Computed values

## ordered Sc0.5In0.25Ga0.25N (space group Cmmm, orthorhombic)
PBE0 results
calculated direct band gap: 2.232 eV

## ordered Hf0.5Ti0.5WO4 (space group Pmmm, orthorhombic)
PBE results
heat of formation: -2.4 eV atom⁻¹

## t-zirconium dioxide
GW (G0W0@PBE) results
calculated direct band gap: 5.651 eV
expt.: ZrO2 (tetragonal, P42/nmc): smallest direct gap 5.87 eV (film, nanostructure, 5 nm layers in Al2O3 nanolaminate, Al2O3 absorption subtracted, optical transmission and reflection)

## Ir11Ni (space group P-6m2)
r2SCAN results
average DOS within approximately ±0.4 eV of the Fermi level: 1.251 states/eV per atom

## Mn2Ni4InGa (space group R-3m)
vdW-DF-cx results
remark: doubtful: it includes the strain energy of another functional's geometry
heat of formation: -0.1 eV atom⁻¹

## H-lanthanum borate (space group P2_1/m, monoclinic), +2% strain along [001], no Poisson relaxation
PBE results
avg. NN distance r_NN: 1.592 Å
smallest first-neighbour distance of oxygen: 1.383 Å
longest O bond length in the first coordination shell: 1.386 Å

## La2FeTiS6 (space group Fm-3m, cubic), at p = 1.5 GPa
PBEsol results
calculated band-gap energy: 0.0 eV

## Mn3Ga (space group Pm-3m)
AM05 results
average DOS within approximately ±0.2 eV of the Fermi level: 1.400 states/eV per atom
Fermi velocity averaged over the Fermi surface: 2.011 10⁵ m/s
spin polarization around the Fermi energy: 47.87 %
largest local magnetic moment (spin contribution): 1.441 Bohr magnetons
expt.: Mn3Ga (D0_22, I4/mmm): ordered moment 3.29 μB (for Mn, 2b site, total magnitude, tilted 21 deg from c-axis, neutron diffraction)